Calculated properties

formula	case	theory	remark	result
non-crystalline SiBCN with 8 atom % H (represented by Si₂₈B₂₄N₅₄C₈H₁₀)	reaction B-N + HBr → B-Br + H-N of one molecule with one B-N bond, at one 1.46 Å bond selected for its low-energy transition state, attacked B coordinated to 2 N and 1 C, leaving N to 1 B and 2 Si at 109° and 114° to that bond	r2SCAN on r2SCAN+rVV10 geometries	the same calculation in r2SCAN+rVV10 missed its lab check on reaction energies; the glass is a bond-switching model; this glass's gap and easiest reactions may be those of defects; the molecule falls apart with no barrier; the attacked bond doesn't fully break	reaction energy (from the free gas and the empty glass, negative if favourable) -0.82 eV
Co(tmeda)Cl₂* + SiCl₃* → Co(tmeda)Cl* + SiCl₄* over Co/Si-terminated CoSi₂(110)	tmeda: tetramethylethylenediamine	r2SCAN+rVV10//rev-vdW-DF2	this method puts whole depositions too far uphill	reaction energy (each species adsorbed separately) 0.38 eV